lanthanum titanium oxide (La₂Ti₃O₉) in P1̄
functional: r2SCAN
elastic tensor component C44: 47.4 GPa
elastic tensor component C55: 21.9 GPa
elastic tensor component C66: 50.7 GPa
elastic tensor component C14: 9.3 GPa
elastic tensor component C15: 9.3 GPa
elastic tensor component C16: -1.3 GPa